1. clean monoclinic HfO₂(001) surface, surface O atom (bonded to Hf, and to Al of the adsorbate; 0.7 Å above the adsorbate-free surface's top heavy atom) beside reacted AlCl3 (split into AlCl2 (on Hf and O) and Cl (on Hf)), adsorption density 0.95 nm⁻²: HSE06 ΔSCF on r²SCAN+rVV10 geometries (remark: its lab check passed, but had no case like this; the surface is metastable, as it has a lower form; other products may be lower) O 1s core ionization energy (relative to the vacuum level of the surface with no adsorbate, calibrated using one experimental peak) 535.33 eV, O 1s binding energy shift relative to the substrate peak -0.71 eV
2. hydroxylated wz-ZnO(0001) (5.6 μ-OH nm⁻²), surface O atom (bonded to Zn, and to C of the adsorbate; accepting an H bond from O; 0.7 Å above the adsorbate-free surface's top heavy atom) beside reacted HCOOH (split into OH (on Zn) and CHO (on O and Zn)), adsorption density 0.92 nm⁻²: r²SCAN ΔSCF on r²SCAN+rVV10 geometries (remark: the slab has an unscreened polarization field; the slab's own field lowers the top's lines by roughly 0.2 eV against the substrate's; other products may be lower) O 1s core ionization energy (relative to the vacuum level of the surface with no adsorbate, calibrated using one experimental peak) 535.69 eV, O 1s binding energy shift relative to the substrate peak 2.41 eV, initial-state contribution to the substrate-referenced oxygen 1s binding-energy shift 1.15 eV
3. α-cristobalite SiO2(101) with 2.4 OSiMe3 and 2.4 OH per nm², surface O atom (bonded to H and Si, and to Al of the adsorbate; 3.4 Å below the adsorbate-free surface's top heavy atom) beside intact adsorbed AlMeCl2, coverage 0.61 per nm²: r²SCAN ΔSCF on r²SCAN+rVV10 geometries (remark: its lab check passed, but had no case like this; one of several forms of this termination) O 1s core ionization energy (relative to the vacuum level of the surface with no adsorbate, calibrated using one experimental peak) 539.48 eV, O 1s binding energy shift relative to the substrate peak 2.21 eV, initial-state contribution to the substrate-referenced oxygen 1s binding-energy shift 2.00 eV, final-state (screening) contribution to the O 1s binding energy shift from the substrate line 0.21 eV
4. silicon (100) surface in the 2×1 reconstruction with one fluorine atom bonded to each dimer atom, O atom (bonded to 2 Si of the surface; one of 2 alike) of reacted RuO4 (split into O2Ru (on Si) and 2 × O (on Si)), adsorption density 0.85 nm⁻²: r²SCAN ΔSCF on r²SCAN+rVV10 geometries (remark: its lab check passed, but had no case like this; other products may be lower) O 1s core ionization energy (relative to the vacuum level of the surface with no adsorbate, calibrated using one experimental peak) 537.80 eV